DFT results

Task: estimate the hybrid DFT (HSE06) result for Pt on S's site in free-standing monolayer 2H-MoS2 (remark: a hybrid suits the metal reservoir poorly; a lower bound, as the guest's own compounds aren't counted; not checked against measurements).
Answer: neutral dopant formation energy in Mo-rich conditions with fcc Pt as the dopant reference 1.44 eV and neutral dopant formation energy in S-rich conditions with fcc Pt as the dopant reference 2.90 eV